Simulation summary

PET-MAD-S 1.6 (machine-learned potential) gives hexagonal ordered Mo₀.₄W₀.₆N (P6̄m2, no. 187) an elastic constant C44 of 81.26 GPa, a Poisson's ratio (Hill average) of 0.332, a longitudinal speed of sound in a polycrystal of 5.972 km/s, a transverse speed of sound in a polycrystal of 2.993 km/s and an elastic Debye temperature of 462.2 K. PET-OMat-S (machine-learned potential) predicts that CoRhPt4Al6 (I4/mmm) has an elastic constant C44 of 76.17 GPa, a Poisson's ratio (Hill average) of 0.358, a longitudinal speed of sound in a polycrystal of 4.470 km/s, a transverse speed of sound in a polycrystal of 2.102 km/s and an elastic Debye temperature of 291.1 K. MACE-MPA-0+D3(BJ) (machine-learned potential) predicts that KBiSe2 (R3m) has an elastic constant C44 of 19.18 GPa, a Poisson's ratio (Hill average) of 0.299, a longitudinal speed of sound in a polycrystal of 3.311 km/s, a transverse speed of sound in a polycrystal of 1.774 km/s and an elastic Debye temperature of 189.6 K. SevenNet-0 (machine-learned potential) predicts that tetragonal Mg₂ZrCu₄Ge (P4/mmm, no. 123) has an elastic constant C44 of 34.93 GPa, a Poisson's ratio (Hill average) of 0.374, a longitudinal speed of sound in a polycrystal of 4.464 km/s, a transverse speed of sound in a polycrystal of 2.004 km/s and an elastic Debye temperature of 269.1 K. PET-OMat-S (machine-learned potential) predicts that In5N4Sb (I-4) has an elastic constant C44 of 53.91 GPa, a Poisson's ratio (Hill average) of 0.315, a Vickers hardness (empirical estimate) of 5.687 GPa, a longitudinal speed of sound in a polycrystal of 4.606 km/s, a transverse speed of sound in a polycrystal of 2.392 km/s and an elastic Debye temperature of 298.9 K. HSE06 predicts that cubic ScLiZnAl (F4̄3m, no. 216) has an elastic constant C44 of 66.40 GPa, a Poisson's ratio (Hill average) of 0.216, a longitudinal speed of sound in a polycrystal of 6.084 km/s, a transverse speed of sound in a polycrystal of 3.663 km/s and an elastic Debye temperature of 476.2 K. PET-MAD-S 1.6+D3(BJ) (machine-learned potential) gives rhombohedral Ag₂ZrCl₆ (R3̄, no. 148) an elastic constant C44 of 7.13 GPa, a Poisson's ratio (Hill average) of 0.348, a longitudinal speed of sound in a polycrystal of 2.805 km/s, a transverse speed of sound in a polycrystal of 1.353 km/s and an elastic Debye temperature of 156.0 K. PET-OMAD-S (machine-learned potential) gives tetragonal ordered Zn₂PI₀.₅Br₀.₅ (I4̄, no. 82) an elastic constant C44 of 23.08 GPa, a Poisson's ratio (Hill average) of 0.321, a longitudinal speed of sound in a polycrystal of 3.830 km/s, a transverse speed of sound in a polycrystal of 1.969 km/s and an elastic Debye temperature of 227.7 K. PET-OMat-S (machine-learned potential) predicts that NaLiBe2As2 (P-3m1) has an elastic constant C44 of 17.76 GPa, a Poisson's ratio (Hill average) of 0.200, a longitudinal speed of sound in a polycrystal of 5.347 km/s, a transverse speed of sound in a polycrystal of 3.275 km/s and an elastic Debye temperature of 416.4 K. PET-OMAD-S (machine-learned potential) predicts that trigonal ordered PbSi₀.₂₅Ge₀.₇₅ (P3m1, no. 156) has an elastic constant C44 of 13.60 GPa, a Poisson's ratio (Hill average) of 0.322, a longitudinal speed of sound in a polycrystal of 2.979 km/s, a transverse speed of sound in a polycrystal of 1.527 km/s and an elastic Debye temperature of 161.8 K. r2SCAN gives chalcopyrite CdSiAs₂ an elastic constant C44 of 47.81 GPa, a Poisson's ratio (Hill average) of 0.284, a longitudinal speed of sound in a polycrystal of 4.788 km/s, a transverse speed of sound in a polycrystal of 2.632 km/s and an elastic Debye temperature of 302.9 K. PBEsol gives In4GaN5 (I-4) an elastic constant C44 of 89.75 GPa, a Poisson's ratio (Hill average) of 0.317, a Vickers hardness (empirical estimate) of 9.085 GPa, a longitudinal speed of sound in a polycrystal of 5.734 km/s, a transverse speed of sound in a polycrystal of 2.969 km/s and an elastic Debye temperature of 405.1 K. PBEsol predicts that rhombohedral SrIn₂SnO₆ (R3̄, no. 148) has an elastic constant C44 of 30.50 GPa, a Poisson's ratio (Hill average) of 0.278, a longitudinal speed of sound in a polycrystal of 5.256 km/s, a transverse speed of sound in a polycrystal of 2.914 km/s and an elastic Debye temperature of 387.8 K. PET-OMat-S (machine-learned potential) predicts that rhombohedral AuIrTe₂ (R3̄m, no. 166) has an elastic constant C44 of 12.07 GPa and a Poisson's ratio (Hill average) of 0.359. PBEsol predicts that rhombohedral Ti₃Mg₂ (R3̄m, no. 166) has an elastic constant C44 of 26.82 GPa and a largest spin moment on one atom of 0.769 μB. PBEsol predicts that tetragonal Ba₂SbZnN (P4/mmm, no. 123) has an elastic constant C44 of 25.40 GPa, a Poisson's ratio (Hill average) of 0.254, a longitudinal speed of sound in a polycrystal of 3.736 km/s, a transverse speed of sound in a polycrystal of 2.145 km/s and an elastic Debye temperature of 235.3 K.